First-principles data

We ran rSCAN on In3PdNi2 (Cmmm) (+3% biaxial strain in the (001) plane) and found that its density of states within about 0.2 eV of the Fermi level is 0.525 states/eV per atom, its energy relative to the unstrained cell is 21.16 meV/atom and its mean in-plane stress, positive in tension is 5.781 GPa.